Computed values

Q: What does DFT-PBEsol give for the band of the Si-C stretch of CH3 bonded to Si (mixed with the motion of the slab's own bonds; 4 modes per cell) on amorphous SiO2 with 4.1 Si-CH3 per nm² (1.5 nm² cell) (remark: one small patch, and a learned potential made the glass)?
A: The average bond length for the stretching mode is 1.846 Å.